{"formula": "AgBiOTe", "sg": "P4/nmm", "xc": "SevenNet-l3i5 (machine-learned potential)", "B_0 [GPa]": 67}
{"formula": "ordered Ba₀.₅Sr₀.₅Al₄", "sg": "C2/m", "xc": "MACE-MPA-0 (machine-learned potential)", "B_0 [GPa]": 55}
{"formula": "Ga₂Ni₃Sb₂", "sg": "C2/m", "xc": "MACE-MPA-0 (machine-learned potential)", "B_0 [GPa]": 73}
{"formula": "Sc₂AgNaTe₃Se", "sg": "P4/mmm", "xc": "PET-MAD-S 1.6 (machine-learned potential)", "B_0 [GPa]": 62}